{"compound": "TiNi5P", "space_group": "#123", "method": "r2SCAN", "optical reflectivity R at 450 nm [%]": 60, "optical reflectivity R at 550 nm [%]": 61, "optical reflectivity R at 633 nm [%]": 61, "optical reflectivity R at 650 nm [%]": 62}
{"compound": "BaSr5Ag6", "space_group": "#65", "method": "r2SCAN", "optical reflectivity R at 450 nm [%]": 51, "optical reflectivity R at 550 nm [%]": 40, "optical reflectivity R at 633 nm [%]": 35, "optical reflectivity R at 650 nm [%]": 34}
{"compound": "YPd5Si", "space_group": "#123", "method": "r2SCAN", "optical reflectivity R at 450 nm [%]": 56, "optical reflectivity R at 550 nm [%]": 57, "optical reflectivity R at 633 nm [%]": 53, "optical reflectivity R at 650 nm [%]": 53}
{"compound": "Ca2Rh2Al", "space_group": "#71", "method": "r2SCAN", "optical reflectivity R at 450 nm [%]": 44, "optical reflectivity R at 550 nm [%]": 49, "optical reflectivity R at 633 nm [%]": 48, "optical reflectivity R at 650 nm [%]": 48}
{"compound": "ScZnAl", "space_group": "#71", "method": "r2SCAN", "optical reflectivity R at 450 nm [%]": 38, "optical reflectivity R at 550 nm [%]": 46, "optical reflectivity R at 633 nm [%]": 51, "optical reflectivity R at 650 nm [%]": 52}
{"compound": "BaAu4", "space_group": "#139", "method": "r2SCAN", "optical reflectivity R at 450 nm [%]": 40, "optical reflectivity R at 550 nm [%]": 48, "optical reflectivity R at 633 nm [%]": 56, "optical reflectivity R at 650 nm [%]": 59}
{"compound": "La3Os", "space_group": "#62", "method": "r2SCAN", "optical reflectivity R at 450 nm [%]": 55, "optical reflectivity R at 550 nm [%]": 55, "optical reflectivity R at 633 nm [%]": 56, "optical reflectivity R at 650 nm [%]": 57}
{"compound": "MgNi4P2", "space_group": "#136", "method": "r2SCAN", "optical reflectivity R at 450 nm [%]": 41, "optical reflectivity R at 550 nm [%]": 54, "optical reflectivity R at 633 nm [%]": 58, "optical reflectivity R at 650 nm [%]": 59}